Calculated properties

r2SCAN run on tricopper arsenide (Cu₃As) [No. 185] finished: formation energy from the elements = 0.07 eV/atom; vs expt.: Cu3As (phase not stated): formation enthalpy -2.8 kcal/mol (298 K)
DD-r2SCANH with spin-orbit coupling run on Pb₂AlNbO₆ [No. 225] finished: DD-r2SCANH minimum direct gap minus fundamental gap = 0.00 eV
r2SCAN run on Mn₂Co₂GeSi [No. 99] finished: maximum magnetic moment on an individual atom = 3.74 μ_B, μ_0M_s = 0.00 T, magnitude of the spin polarisation P at the Fermi energy = 0.00 %, energy of the lowest non-ferromagnetic order relative to the ferromagnetic state = -64 meV per magnetic atom
G0W0 from r2SCAN, before the exciton run on KTmZrSe4 [P2/c] (remark: 4f levels left out) finished: calculated G₀W₀ quasiparticle gap (excitonic effects neglected) = 2.47 eV
band alignment (HSE06, as a correction to r2SCAN+rVV10) run on Cs3K(TeO3)2 [P-3], (01-11) surface, against: Si (remark: about 0.6 eV less on a face of like energy) finished: electron barrier height Φ_e from Si at the most stable surface calculated with HSE06 = 4.19 eV
HSE06 run on CuP₁₅ [No. 14] finished: calculated E_g = 1.80 eV
r2SCAN+rVV10 run on Pd2OsTe6 [P-31m] finished: bulk modulus K = 64 GPa
r2SCAN run on Sr5Bi3 [P63/mcm] (remark: the magnetic order is undecided) finished: maximum magnetic moment on an individual atom = 0.06 μ_B, μ_0M_s = 0.04 T, magnitude of the spin polarisation P at the Fermi energy = 26 %
r2SCAN+rVV10 run on CsK₂SnBS₅ [No. 2] finished: bulk modulus K = 15 GPa
PBE0 run on EuZr₆WO₁₆ [No. 1] (remark: the magnetic order is undecided) finished: magnetic moment = 0.29 μB per atom
r2SCAN run on Tb₁₅PdP₁₄ [No. 87], (001) slab finished: γ_surf = 0.82 J m⁻²
the study of doping limits (r2SCAN, against HSE06's band edges) run on ordered AlAs₀.₂₅P₀.₇₅ [No. 31] finished: p-type doping limit above the VBM = -0.37 eV, CBM energy minus n-type Fermi-level pinning energy = -0.48 eV, larger of the doping-limit offsets E_C − E_lim(n) and E_lim(p) − E_V = -0.37 eV
HSE06+D3 run on Cs3Mg2ZnSb3 [Pmmn] finished: formation energy from the elements = -0.63 eV/atom
r2SCAN+U run on Ac₂Mg₂O₅ [No. 46] finished: magnetic moment = 0.00 μB per atom
r2SCAN run on Ti₃Zn₂N₂ [No. 164], (011̄1) slab finished: γ_surf = 1.41 J m⁻²
r2SCAN run on Cu₁₁Au₇Si₂ [No. 5], (221̄) slab finished: γ_surf = 1.27 J m⁻²